Computed values

InGaZnO<sub>4</sub>, primary knock-on oxygen atom, layered, Ga/Zn-ordered structure, axes b < a < c, bonded to 3 In and 1 Zn, 182-atom cell at 0 K, kicked along [0.54 -0.85 1], 38° from pointing at a bonded neighbour, on a line that passes 0.7 Å from the O atom 4.7 Å ahead, one trajectory after a recoil of 18.8 eV by r2SCAN (remark: not checked against measurements) -> energy stored in the relaxed damage 6.06 eV
GaP in F-43m, #216, primary knock-on phosphorus atom, PKA bonded to 4 Ga, 144-atom supercell, T = 0 K, recoil about 3° off [111] and 68° from the direction to a bonded neighbor, impact parameter 2.0 Å with the Ga atom 4.0 Å ahead, single trajectory at a PKA energy of 11.9 eV by HSE06 on r2SCAN geometries (remark: not checked against measurements) -> energy stored in the relaxed damage 3.70 eV
Sb2Te3, recoiling Sb atom, tetradymite structure, bonded to 6 Te, 140-atom cell at 0 K, at r2SCAN+rVV10's lattice, kicked along [-1 0.13 0.87 0.07], 18° from pointing at a bonded neighbour, on a line that passes 0.9 Å from the Te atom 2.8 Å ahead, one trajectory after a recoil of 32.6 eV by PBEsol on r2SCAN geometries (remark: not checked against measurements) -> energy stored in the relaxed damage 2.86 eV
WS2, recoiling S atom, 2H polytype, bonded to 3 W, 150-atom cell at 0 K, at r2SCAN+rVV10's lattice, kicked along [-1 0.24 0.76 0.03], 38° from pointing at a bonded neighbour, on a line that passes 0.9 Å from the S atom 3.0 Å ahead, one trajectory after a recoil of 20.6 eV by HSE06 on r2SCAN geometries (remark: not checked against measurements) -> energy stored in the relaxed damage 7.14 eV